Simulation summary

According to r²SCAN, monoclinic erbium ultraphosphate has an effective mass of electrons at an angle of 3° to the crystallographic c axis of 0.60 m_e and an electron mass transverse to that direction of 0.53 m_e. At the r²SCAN level, MgInSn4 (C2/m, monoclinic) shows an average Bader volume of Mg of 8.5 Å^3, an average Bader volume of In of 27.3 Å^3 and an average Bader volume of Sn of 30.8 Å^3. At the r²SCAN+U level, Cu3Cr(PO4)4 (Pm, monoclinic) shows an occupation n_2p per O atom of 5.0 and a mean energy of the filled oxygen 2p states measured from the valence band edge of -3.36 eV. According to r²SCAN, Pt8Ga2Ge (C2/m, monoclinic) has a density of states at the Fermi level of 0.42 per eV per atom.